According to MACE-MPA-0 (machine-learned potential), MgNiTh2N4 (Pmm2) (remark: doubtful: it relaxed to a cell whose proportions differ from the given one's by over 8%) has a volume of 15 Å³ per atom.
According to SCAN+rVV10, Ba2HgO2Cl2 (No. 12) has a volume of 24 Å³ per atom.